Computed values

DFT-LDA predicts that Ge3Ni4Si (#6) (sheared by +1.2% between the [001] and [100] axes) has a mean distance to the nearest neighbour of 2.289 Å, a shortest distance from Ge to its first shell of neighbours of 2.287 Å and a longest distance from Ge to its first shell of neighbours of 2.795 Å.

HSE06@PBE predicts that GaIn3Se2Te2 (#156) has a calculated band gap of 0.80 eV.

DFT-LDA predicts that Al2AsGa2P3 (#6) has a hole mass (harmonic mean over directions) of 0.296 m_e.

rev-vdW-DF2 predicts that Si4C3Ge (Pmm2) (at 6 GPa) has a volume of 12.8 Å³ per atom.